Simulation summary

Compound; Space group; Method; Formation energy [eV per atom]
stannite-type silver zinc tin sulfide; -; r²SCAN; -0.48
MnFe53; R32; r²SCAN; 0.15